Computed values

Crystal; Space group; Case; Functional; Result
intermetallic Au4In7Bi; #215; Cd_In defect (site 1 of 3), 1/14 substitution; DFT-PBEsol; DOS within ~0.4 eV of EF 0.341 states/eV per atom
(10-11) intermetallic Pt3Ag2 surface; #166; film thickness 9.6 Å; DFT-r2SCAN; "average nearest-neighbor distance ⟨dNN⟩ 2.715 Å; separation of the film's two opposite outermost atomic planes 8.999 Å; minimum nearest-neighbour distance 2.648 Å"
calcite-type TiBO3; #167; N_i^{0} defect, supercell of 40 atoms; DFT-HSE06; "DOS within ~0.4 eV of EF 0.082 states/eV per atom; DOS spin polarization near EF 46.81 %; total spin moment ms of the cell 5 Bohr magnetons; largest local magnetic moment (spin contribution) 0.778 Bohr magnetons"
intermetallic Sc3Rh; #62; -; r2SCAN+D3(BJ); E_f -0.58 eV/atom